DFT results

At the hybrid DFT (HSE06) level, Gd on As's site in alpha-As2Te3 [C2/m] (on the 4i site with 3 Te neighbours at a mean 2.67 Å) shows a d_min(Gd–Te), q = 0 of 3.04 Å and a Gd off-site displacement, q = 0 of 0.85 Å.